{"formula": "ordered MgAl0.5Ga1.5S2Se2", "sg": "P1", "xc": "DD-RSH-CAM", "calculated E_gap [eV]": 3.95}
{"formula": "Ba2AgSi", "case": "(11-20) film, about 9 Å thick (on the ordered crystal's own axes), with Au for the outermost Ag", "xc": "HSE03", "remark": "doubtful: a missing or small moment may come from starting with too little spin, or none", "calculated E_gap [eV]": 0.00}